gallium monoarsenide in F-43m, CTB on (111), rotational twin, in-plane biaxial tension, ε = +2%, periodic array with 36 Å spacing | r2SCAN meta-GGA (remark: not checked against measurements; a shift away from the gap comes only from the repetition) | calculated band-gap shrinkage -0.010 eV | VBM shift relative to the perfect crystal -0.003 eV | E_CBM − E_CBM(perfect crystal) 0.008 eV
zinc monosulfide in F-43m, CTB on (111), rotational twin, periodic array with a spacing of 34 Å | TASK on r2SCAN geometries (remark: not checked against measurements; a shift away from the gap comes only from the repetition) | calculated band-gap shrinkage -0.008 eV | VBM shift relative to the perfect crystal 0.002 eV | E_CBM − E_CBM(perfect crystal) 0.010 eV
boron nitride in F-43m, (110) APB, laterally shifted from the ideal geometry, 3% out-of-plane tension, constant-stress work term included, 30 Å between periodic faults | r2SCAN meta-GGA (remark: not checked against measurements) | calculated band-gap shrinkage 1.159 eV | VBM shift relative to the perfect crystal 1.071 eV | E_CBM − E_CBM(perfect crystal) -0.088 eV
beryllium selenide in F-43m, CTB on (111), rotational twin, periodic array with a spacing of 36 Å | HSE06 on r2SCAN geometries (remark: not checked against measurements; a shift away from the gap comes only from the repetition) | calculated band-gap shrinkage -0.044 eV | VBM shift relative to the perfect crystal 0.009 eV | E_CBM − E_CBM(perfect crystal) 0.053 eV
carbon in Fd-3m, CTB on (111), ε∥ = −2% (biaxial, in-plane, tension positive), repeat distance 35 Å | HSE06 on r2SCAN geometries (remark: not checked against measurements; a shift away from the gap comes only from the repetition) | calculated band-gap shrinkage -0.040 eV | VBM shift relative to the perfect crystal 0.019 eV | E_CBM − E_CBM(perfect crystal) 0.059 eV
CdS in F-43m, inclusion of four hexagonally stacked layers on (111), both faces together, repeated every 54 Å | HSE06 on r2SCAN geometries (remark: not checked against measurements; a shift away from the gap comes only from the repetition) | calculated band-gap shrinkage 0.008 eV | VBM shift relative to the perfect crystal 0.021 eV | E_CBM − E_CBM(perfect crystal) 0.014 eV
indium mononitride in P6_3mc, (10-10) inversion domain boundary with the IDB* structure, periodic images 31 Å apart | TASK on r2SCAN geometries (remark: not checked against measurements; a shift away from the gap comes only from the repetition) | calculated band-gap shrinkage -0.002 eV | VBM shift relative to the perfect crystal 0.016 eV | E_CBM − E_CBM(perfect crystal) 0.018 eV
aluminium arsenide in F-43m, (111) intrinsic stacking fault, 2% biaxial tensile strain in the plane, periodic repeat of 46 Å | TASK on r2SCAN geometries (remark: not checked against measurements; a shift away from the gap comes only from the repetition) | calculated band-gap shrinkage -0.031 eV | VBM shift relative to the perfect crystal -0.001 eV | E_CBM − E_CBM(perfect crystal) 0.030 eV
indium monoarsenide in P6_3mc, extrinsic (extra-plane) stacking fault on (0001), periodic images 53 Å apart | r2SCAN meta-GGA (remark: not checked against measurements; a shift away from the gap comes only from the repetition) | calculated band-gap shrinkage 0.014 eV | VBM shift relative to the perfect crystal -0.006 eV | E_CBM − E_CBM(perfect crystal) -0.020 eV
gallium mononitride in P6_3mc, (10-10) inversion domain boundary with the IDB* structure, εzz = +3% (z ∥ plane normal), enthalpy at the corresponding fixed σzz, repeat distance 32 Å | HSE06 on r2SCAN geometries (remark: not checked against measurements; a shift away from the gap comes only from the repetition) | calculated band-gap shrinkage -0.014 eV | VBM shift relative to the perfect crystal -0.007 eV | E_CBM − E_CBM(perfect crystal) 0.008 eV
gallium monophosphide in F-43m, (110) APB, faults at 30 Å intervals, with lateral offset from the ideal structure, compressive in-plane strain of 2% along both axes | HSE06 on r2SCAN geometries (remark: not checked against measurements) | calculated band-gap shrinkage 0.320 eV | VBM shift relative to the perfect crystal 0.261 eV | E_CBM − E_CBM(perfect crystal) -0.059 eV | calculated band gap of the unfaulted crystal 1.888 eV
indium monoantimonide in F-43m, (110) APB, faults at 30 Å intervals, with lateral offset from the ideal structure, compressive in-plane strain of 2% along both axes | r2SCAN meta-GGA (remark: not checked against measurements) | calculated band-gap shrinkage 0.104 eV | VBM shift relative to the perfect crystal 0.042 eV | E_CBM − E_CBM(perfect crystal) -0.062 eV
SiC in P63mc, single Shockley stacking fault (3,1) on (0001), 4H polytype, Zhdanov numbers counted towards the Si face, under 3% compressive strain along the plane's normal, counting the work against that constant stress, repeated every 49 Å | TASK on r2SCAN geometries (remark: not checked against measurements; a shift away from the gap comes only from the repetition) | calculated band-gap shrinkage 0.354 eV | VBM shift relative to the perfect crystal -0.009 eV | E_CBM − E_CBM(perfect crystal) -0.363 eV
aluminium antimonide in F-43m, (110) APB, laterally shifted from the ideal geometry, 3% out-of-plane tension, constant-stress work term included, 32 Å between periodic faults | HSE06 on r2SCAN geometries (remark: not checked against measurements) | calculated band-gap shrinkage 0.299 eV | VBM shift relative to the perfect crystal 0.129 eV | E_CBM − E_CBM(perfect crystal) -0.170 eV | calculated band gap of the unfaulted crystal 1.587 eV
zinc telluride in F-43m, (110) APB, laterally shifted from the ideal geometry, 3% out-of-plane tension, constant-stress work term included, 32 Å between periodic faults | HSE06 on r2SCAN geometries (remark: not checked against measurements) | calculated band-gap shrinkage 0.955 eV | VBM shift relative to the perfect crystal 0.467 eV | E_CBM − E_CBM(perfect crystal) -0.488 eV | calculated band gap of the unfaulted crystal 2.004 eV
CdSe in P63mc, extrinsic stacking fault on (0001), repeated every 53 Å | TASK on r2SCAN geometries (remark: not checked against measurements) | calculated band-gap shrinkage 0.035 eV | VBM shift relative to the perfect crystal 0.010 eV | E_CBM − E_CBM(perfect crystal) -0.025 eV